Formula; Symmetry; Theory; Remark; Intrinsic electrical conductivity in the a direction divided by the relaxation time at room temperature [×10¹⁸ per Ω m s]; Intrinsic electrical conductivity in the a direction divided by the relaxation time at 600 K [×10¹⁸ per Ω m s]; Intrinsic electrical conductivity in the a direction divided by the relaxation time at 900 K [×10¹⁸ per Ω m s]; Intrinsic c-axis conductivity per unit relaxation time (σ_c/τ) at room temperature [×10¹⁸ per Ω m s]; Intrinsic c-axis conductivity per unit relaxation time (σ_c/τ) at T = 600 K [×10¹⁸ per Ω m s]; Intrinsic c-axis conductivity per unit relaxation time (σ_c/τ) at T = 900 K [×10¹⁸ per Ω m s]
Hg4TeSe2S; I-42m; r2SCAN + SOC; The undoped crystal's own electrons and holes change the coefficient by 10 μV/K or more up to 10¹⁹ per cm³ at 300 K, up to 10²⁰ at 600 K and up to 10²⁰ at 900 K, and the second set's often at heavier doping and lower temperature too. Those values, of which some even have their sign reversed, hang on the gap, and on giving electrons and holes the same relaxation time. r2SCAN usually makes a gap too narrow. HSE06 gives these bands a gap of 0.03 eV; 0.71; 2.0; 3.7; 0.88; 2.3; 4.0